BEEF-vdW gives a neutral He interstitial in Zr4PN2 (Cmcm) (28-atom cell, from the pure elements) (remark: doubtful: it includes the strain energy of another functional's geometry) a formation energy of 3.13 eV.